First-principles data

## Y4Hf5N10 in C2/m, (510) surface plane
r2SCAN meta-GGA results
surface energy: 1.24 J/m²

## HfZr2O6 in P42/nmc, (103) surface plane
r2SCAN meta-GGA results
surface energy: 1.32 J/m²

## CsCu2NbO4 in I4/mcm, (310) surface
r2SCAN meta-GGA results
surface energy: 0.05 J/m²

## Hf6(CN2)C2N3 in P-3m1, (01-12) surface plane
r2SCAN meta-GGA results
surface energy: 1.90 J/m²

## CsAgTe in Pmma, (010) surface
r2SCAN meta-GGA results
surface energy: 0.20 J/m²

## NaBa2SrCaB3N6 in C2/m, (13-1) surface plane
r2SCAN meta-GGA results
remark: may be polar
surface energy: 1.06 J/m²

## CaV3O8 in C2/m, (11-2) surface plane
r2SCAN meta-GGA results
surface energy: 0.45 J/m²

## ordered Ge0.5Si0.5O2 in C2221, (112) surface plane
DFT (PBEsol) results
remark: may be polar
surface energy: 1.44 J/m²

## VW in Imma, (013) surface plane
r2SCAN meta-GGA results
surface energy: 3.55 J/m²

## V3Re3OsGe in R-3m, (10-10) surface plane
r2SCAN meta-GGA results
surface energy: 3.12 J/m²

## Sc3NbN4 in P63/mmc, (10-12) surface plane
r2SCAN meta-GGA results
surface energy: 2.13 J/m²

## LiGaSiO4 in Imma, (011) surface plane
r2SCAN meta-GGA results
surface energy: 1.21 J/m²

## Ge23WN32 in R-3m, (10-11) surface
r2SCAN meta-GGA results
surface energy: 1.52 J/m²

## Gd4IrTe3 in R-3m, (01-18) surface
r2SCAN+rVV10 results
surface energy: 0.75 J/m²

## SrPoO3 in P212121, (110) surface plane
r2SCAN meta-GGA results
surface energy: 0.51 J/m²

## Ca3Ir2 in R-3, (11-20) surface plane
r2SCAN meta-GGA results
surface energy: 0.73 J/m²